With PET-OMat-S+D3(BJ) (machine-learned potential), we obtain for PbK₄CS (R3m, no. 160) a formation energy of 0.01 eV per atom. With DFT-PBE, we obtain for Ta₂LiRbO₆ (Fm3̄m, no. 225) a formation energy of -2.64 eV per atom. Calculations on Ti₇HfN₈ (P2/m, no. 10) with GFN1-xTB (tight binding) yield a lowest optical phonon at the zone centre (negative if imaginary) of 97.70 cm⁻¹. With MACE-MPA-0 (machine-learned potential), we obtain for rock-salt HfN (at p = 1.5 GPa) (remark: without LO-TO splitting) a highest zone-center phonon frequency of 401 cm⁻¹. With MACE-MPA-0 (machine-learned potential), we obtain for MnPb₂S₃ (C2/m, no. 12) a formation energy of -0.48 eV per atom. With MACE-MPA-0+D3(BJ) (machine-learned potential), we obtain for BiSb₃SeTe₅ (R3m, no. 160) ((0001) biaxial strain, ε∥ = +2%, ε⊥ = 0) an energy relative to the unstrained cell of 6.956 meV/atom and a mean in-plane stress, positive in tension of 1.710 GPa. Calculations on As2Sr2CaCu2O8 (I4/mmm) with DFT (LDA) yield a volume of 12.6 Å³ per atom. Calculations on CaPbZr2O6 (Pmm2) with HSE06@PBE yield a calculated smallest direct gap of 4.656 eV. With SevenNet-0 (machine-learned potential), we obtain for BiInLa (I4₁md, no. 109) (remark: doubtful: it relaxed to a cell whose proportions differ from the given one's by over 8%) a formation energy of -0.51 eV per atom. With WC, we obtain for anatase-type SnO₂ (at p = 9 GPa) (remark: doubtful) a hole mass (harmonic mean over directions) of 4.088 m_e. With optB88-vdW, we obtain for WReS2Se2 (P-6m2) (at 6 GPa) (remark: doubtful) a density of states at the Fermi level of 0.399 states/eV per atom. With DFT-PBEsol, we obtain for Nb₄TaP₅ (P6̄m2, no. 187) ((0001)-plane biaxial strain: -1%) a volume of 15.4 Å³ per atom. With DFT-r2SCAN, we obtain for Ta3As5 (Pmmm) (at 8 GPa) a lattice constant a of 3.215 Å, a lattice constant b of 4.406 Å, a lattice constant c of 9.172 Å, a density of 11.72 g/cm³, a mean distance to the nearest neighbour of 2.688 Å and a shortest distance from Ta to its first shell of neighbours of 2.615 Å. With DFT-r2SCAN, we obtain for BiAuCu₂ (F4̄3m, no. 216) (remark: doubtful: the k-mesh, or the interpolation on it, may be too coarse) a density of states within about 0.2 eV of the Fermi level of 0.449 states/eV per atom and a mean Fermi velocity of 7.043 10⁵ m/s. Calculations on Pt3Co5Si8 (Cm) with DFT (LDA) yield a calculated band gap of 0.00 eV. Calculations on CrPb₃Ba₄O₁₂ (P2/m, no. 10) with PBE+U yield a net magnetic moment of 0.10 μB per atom. With DFT-PBE, we obtain for HgCdAsI (R3m, no. 160) ((112̄0)-plane biaxial strain: +0.75%) a strain normal to the (11-20) plane of -0.748 %. With DFT-PBE, we obtain for CuAu-ordered GaInSb₂ (P4̄m2, no. 115) (+1.2% uniaxial strain parallel to [100]) a volume of 33.9 Å³ per atom. When CdS (F-43m) is measured, the band gap is 2.42 eV (sphalerite, 298 K). With DFT (LDA), we obtain for zinc-blende CdS a calculated smallest direct gap of 0.947 eV. With DFT-PBE, we obtain for AgSn3 (P-6m2) an elastic constant C13 of 39.65 GPa, an elastic constant C33 of 84.58 GPa, an elastic constant C44 of 8.13 GPa, a Drude plasma energy (mean over directions) of 7.392 eV, a Drude plasma energy (in the basal plane) of 7.981 eV and a Drude plasma energy (along c) of 6.045 eV. Calculations on Fe6PtGe (P4/mmm) (-0.8% uniaxial strain along [001]) with DFT-PBE yield a mean transverse strain of 0.355 %. With MACE-MPA-0 (machine-learned potential), we obtain for Ru₂ZrN₃ (I4/mmm, no. 139) (remark: without LO-TO splitting) a highest zone-center phonon frequency of 526 cm⁻¹. Calculations on GaIn₃Te₂Se₂ (P3m1, no. 156) with SevenNet-l3i5+D3(BJ) (machine-learned potential) yield a volume of 31.4 Å³ per atom. With DFT-PBEsol, we obtain for Zn₂AuMn₃ (Cmmm, no. 65) a lattice constant a of 3.843 Å, a lattice constant b of 11.58 Å, a lattice constant c of 3.730 Å, a density of 9.851 g/cm³, a mean distance to the nearest neighbour of 2.652 Å and a shortest distance from Au to its first shell of neighbours of 2.678 Å.